- CaCoTi(PO₄)₃ (No. 161): Slack's formula on r²SCAN+U's elastic constants lattice thermal conductivity at room temperature from the Slack model 2.88 W m⁻¹ K⁻¹
- Pr₂ThS₅ (No. 62): a photodiode's simulation (drift-diffusion, with HSE06's gap and AMSET on r²SCAN's bands) PD bandwidth 11.91 GHz, η × f_3dB 3.12 GHz, saturation photocurrent density 4552.2 A/cm², photodiode quantum efficiency (QE) at 470 nm 26 %